calcium titanate [#221], cell parameters taken from PbTiO3 by MACE-MPA-0 (machine-learned potential) → shear modulus (Hill average) 83.99 GPa, Young's modulus (Hill average) 209.0 GPa, elastic constant C11 244.3 GPa, elastic constant C12 82.02 GPa, elastic constant C44 85.94 GPa, Poisson's ratio (Hill average) 0.244 [measured: unstrained CaTiO3 (perovskite, Pnma): shear modulus = 104 GPa, Poisson's ratio = 0.25]